DFT results

Crystal & Space group & Case & Method & Remark & Result \\
\hline
MgHg3Se4 & P-43m & lanthanum-on-mercury substitution (LaHg) & r²SCAN+rVV10 with HSE06 band edges & - & ε(+1/0) − E_v 0.76 eV; E_c − ε(+1/0) 0.00 eV \\
chalcostibite CuSbS2 & - & antimony-on-copper antisite defect (SbCu) & HSE06 & further charges may be stable & ε(+2/0) − E_v 0.84 eV; E_c − ε(+2/0) 0.77 eV \\